DFT results

crystal; symmetry; system; theory; remark; result
tantalum nitride; P-6m2, #187; Co_Ta center, element-rich limits at μ_i = μ_i(pure element) or where a vacancy formation energy reaches zero, other compounds neglected; DFT (r2SCAN); not checked against measurements; "dissolution energy of Co from bulk Co (Ta-rich) 3.50 eV; dissolution energy of Co from bulk Co (N-rich) 0.85 eV"
an extra Cu atom in organosilicate glass (SiCOH) with two methyl groups to three Si; -; charge 0, mean over cells' lowest sites; HSE06 on r2SCAN geometries; "not checked against measurements; the glass is a bond-switching model"; dissolution energy with respect to a free Cu atom 0.22 eV